| Formula | Symmetry | System | Theory | Density of states N(E) averaged over approximately E$_{F}$ ± 0.4 eV [states/eV per atom] |
|---|---|---|---|---|
| Ca2Sc2Sb2P | I4/mmm | neutral Ca vacancy, 35-atom cell | PBEsol | 0.518 |
| MgScSe$_{2}$ | P$\bar{3}$m1, No. 164 | neutral Se interstitial ($\mathrm{Se_{i}}$), 36 atoms per supercell | OFR2 | 0.275 |
| GeSiC | P$\bar{3}$m1, No. 164 | neutral antisite Si on the Ge sublattice ($\mathrm{Si_{Ge}}$), 24 atoms per supercell | PBEsol+D3(BJ) | 0.118 |
| TiPtPd | Pnma, No. 62 | - | SCAN+rVV10 | 0.561 |